{"compound": "alpha-Si3N4", "system": "chromium interstitial (Cr_i)", "method": "r2SCAN with HSE06 band edges", "remark": "a lower state may be missing; such peaks were too low in GaN", "luminescence peak if a centre of charge +2 captures an electron radiatively [eV]": 3.03}
{"compound": "CO* → C* + O* on Ni/Si-terminated NiSi(111)", "method": "RPBE//rev-vdW-DF2", "barrier height from the adsorbed reactant to the transition state [eV]": 1.39, "ETS relative to the gas-phase reactant [eV]": 0.71}
{"compound": "molybdenum thermal ALD on the Mo(111) surface by alternating MoOCl4 and NH3 pulses", "system": "doses: 10 Pa for 2 s then 100 Pa for 10 s, with 5 s purges", "method": "a mean-field microkinetic model on optB88-vdW//rev-vdW-DF2 (worse than guessing on published processes)", "remark": "this model missed its lab check; saturation is unsure, as dense layers rebuild the surface; etching; that may be false, as this functional puts deposition too far uphill", "net Mo GPC at 300 °C [atoms/nm²]": -1.1, "net Mo GPC at 400 °C [atoms/nm²]": -7.0}
{"compound": "adsorbed SiH2Br2 on Si-terminated TaSi2(10-12)", "method": "detailed balance with unit sticking on r2SCAN+rVV10//rev-vdW-DF2", "remark": "the same calculation in rev-vdW-DF2 missed its lab check on binding energies; some starts fell apart, so it may be short-lived", "log10(kd/s⁻¹) for desorption at 200 °C": 6.6, "log10(kd/s⁻¹) for desorption at 300 °C": 8.4, "log10(kd/s⁻¹) for desorption at 400 °C": 9.6}
{"compound": "diamond cubic Si", "space_group": "Fd-3m", "system": "C on Si's site next to Pt on Si's site, charge 0, C3v symmetry, local vibrational mode: the highest of 2, 2-fold degenerate", "method": "PBEsol at r2SCAN's lattice", "vibrational wavenumber in the harmonic approximation using a cell with 64 sites and a single k point [cm⁻¹]": 681}
{"compound": "methylated a-SiO2 (SiOCH model) with 2.8 Si-CH3 and 1.4 OH per nm²", "system": "1-octanethiol adsorbed, surface cell area 2.90 nm²", "method": "optB88-vdW//r2SCAN+rVV10", "remark": "not checked against measurements; one patch of a glass that a learned potential made; the slab may have a lower form", "energy change on adsorption of the intact molecule (negative if bound) [eV]": -1.14}
{"compound": "aqueous conversion of [Sn(HPO4)(OH)2]²⁻ (trigonal pyramidal, singlet, ligand bound by 1 phosphoryl O, protonated at phosphoryl O) to [Sn(PO4)(OH)]²⁻ (trigonal pyramidal, singlet, ligand bound by 2 phosphoryl O)", "system": "balanced by liquid water; ligand, in any protonation state: phosphate", "method": "ωB97M-V/SMD//B3LYP-D4 with no outer waters", "remark": "not checked against measurements", "standard Gibbs energy difference (products − reactants) at 25 °C [kJ mol⁻¹]": 4.7}
{"compound": "F_O defect in amorphous Ga2O3", "system": "Ga–O bond distances of 1.82, 1.87 and 2.16 Å at this oxygen site before the defect is introduced", "method": "HSE06 (relaxed in HSE06)", "remark": "a learned potential made the glass; not checked against measurements; one site in one model", "V_O filling energy per ½F2 (charge 0 vacant, +1 occupied, εF at the CBM, negative if energy is released) [eV]": -3.67, "V_O filling energy per ½F2 (charge +2 vacant, +1 occupied, εF at the CBM, negative if energy is released) [eV]": -5.06}